Simulation summary

Formula  Case  Theory  Remark  Result
amorphous HfO2 with 6.7 OH per nm²  band of the O-H stretch of OH bonded to two Hf (the 3rd highest in wavenumber of 3 such; one mode per cell), 1.2 nm² cell  PBEsol  not checked against measurements; one small patch, and a learned potential made the glass  IR intensity per cell from the dynamic dipole normal to the surface 2.9 km/mol
(101) surface of α-cristobalite SiO₂ with 4.9 Q³ silanols/nm²  band of the Si-O stretch of OH bonded to Si (mixed with the motion of the slab's own bonds; the higher in wavenumber of 2 such; one mode per cell) at the reacting site after the step O-SiH2I* + H2O → O-SiH2(OH)* + HI (earlier: SiH2I2 binds at O-H and loses I as HI), supercell cross-section 1.6 nm²  r2SCAN+rVV10  not checked against measurements; the product may have lower forms  IR intensity per cell from the dynamic dipole normal to the surface 110 km/mol
(2×1) Si(001) with H termination everywhere else  band of the twist of SiH2 bonded to Cl and Sn (one mode per cell) at the reacting site after the step SiH2Cl2(g) → SiH2Cl* + Cl* (at the two atoms of one dimer (bare Si and bare Sn)), supercell cross-section 2.4 nm²  rev-vdW-DF2  not checked against measurements; the product may have lower forms  IR intensity per cell from the dynamic dipole normal to the surface 0.3 km/mol
adsorbate-free β-Si₃N₄(0001) surface  band of the antisymmetric deformation of CH3 bonded to N (the lower in wavenumber of 2 such; one mode per cell) at the reacting site after the step Hf(NEtMe)4 → Hf(NEtMe)3* + NEtMe*, supercell cross-section 1.5 nm²  PBEsol  not checked against measurements; the product may have lower forms; rough, from few k-points  absolute IR intensity A per cell (E ∥ surface, both directions summed) 9.1 km/mol
hydrogen-terminated Ge(111) surface  band of the symmetric As-H stretch of AsH2 bonded to Ge (one mode per cell) at the reacting site after the step AsH3(g) + H* → AsH2* + H2(g) (at a surface Ge atom), supercell cross-section 1.2 nm²  r2SCAN+rVV10  not checked against measurements; this method's intensities are noisy on Si and Ge, and weak ones by twofold or more; the product may have lower forms  IR intensity per cell from the dynamic dipole normal to the surface 2.6 km/mol
OH-terminated α-Al₂O₃(0001) with 15.3 bridging OH nm⁻²  band of the skeletal bend at Al bonded to six O (mixed with the Al-O stretch of OH bonded to two Al and Mo; Al-O stretch of O bonded to two Al and Mo; one mode per cell) at the reacting site after the step O-H* + O-MoF5* → (O)2MoF4* + HF (earlier: MoF6 binds at O-H and loses F as HF), supercell cross-section 1.4 nm²  rev-vdW-DF2  not checked against measurements; the product may have lower forms; less sure, as it couples to atoms that were held  IR intensity per cell from the dynamic dipole normal to the surface 14 km/mol